Computed values

SnGe4Se2Te3(11-20) slab (space group R3m, No. 160), 6.2 Å thick layer by HSE (remark: doubtful: the cell's symmetry or starting geometry may have kept it from a lower structure) → mean nearest-neighbour distance 2.603 Å, separation of the film's two opposite outermost atomic planes 4.215 Å, minimum nearest-neighbour distance 2.315 Å
Ag3SF2(010) slab (space group Immm, No. 71), 4.9 Å thick layer by r²SCAN → mean nearest-neighbour distance 2.390 Å, separation of the film's two opposite outermost atomic planes 3.167 Å, minimum nearest-neighbour distance 2.354 Å
tetragonal CsReO4(001) slab (space group I4_1/amd, No. 141), 7.3 Å thick layer by r²SCAN → mean nearest-neighbour distance 1.958 Å, separation of the film's two opposite outermost atomic planes 5.490 Å, minimum nearest-neighbour distance 1.738 Å
Pb5SnS6 (space group P2/m), (110) surface, 3.6 Å film by r²SCAN → mean nearest-neighbour distance 2.624 Å, separation of the film's two opposite outermost atomic planes 3.133 Å, minimum nearest-neighbour distance 2.530 Å
Nb2CSb (space group R-3m), (11-20) surface, 8.2 Å film by r²SCAN → mean nearest-neighbour distance 2.355 Å, separation of the film's two opposite outermost atomic planes 7.078 Å, minimum nearest-neighbour distance 2.106 Å
Mg8LaSb6(11-20) slab (space group R-3, No. 148), 8.1 Å thick layer by r²SCAN → mean nearest-neighbour distance 2.846 Å, separation of the film's two opposite outermost atomic planes 6.941 Å, minimum nearest-neighbour distance 2.759 Å
Y3CuAl3Ge2(10-10) slab (space group P-62m, No. 189), 6.0 Å thick layer by GGA-PBEsol → mean nearest-neighbour distance 2.696 Å, separation of the film's two opposite outermost atomic planes 4.777 Å, minimum nearest-neighbour distance 2.619 Å
Pd4BiAs3(010) slab (space group Imm2, No. 44), 12.0 Å thick layer by r²SCAN → mean nearest-neighbour distance 2.529 Å, separation of the film's two opposite outermost atomic planes 11.02 Å, minimum nearest-neighbour distance 2.442 Å
Hf6CN5 (space group C2/m), (100) surface, 20.3 Å film by GGA-PBEsol → mean nearest-neighbour distance 2.216 Å, separation of the film's two opposite outermost atomic planes 18.19 Å, minimum nearest-neighbour distance 2.097 Å
ZrSnSe4 (space group P2/c, No. 13), ultrathin sheet, 1L by HSE06+D3 → mean nearest-neighbour distance 2.650 Å, thickness t measured between outermost atomic centres 3.181 Å, cell length a 6.572 Å, lattice parameter b 7.676 Å
Ta3Nb2Fe(010) slab (space group Cmmm, No. 65), 13.5 Å thick layer by r²SCAN → mean nearest-neighbour distance 2.720 Å, separation of the film's two opposite outermost atomic planes 11.32 Å, minimum nearest-neighbour distance 2.648 Å
CsInBr3(110) slab (space group Fm-3m, No. 225), 16.1 Å thick layer by HSE → mean nearest-neighbour distance 2.941 Å, separation of the film's two opposite outermost atomic planes 15.48 Å, minimum nearest-neighbour distance 2.595 Å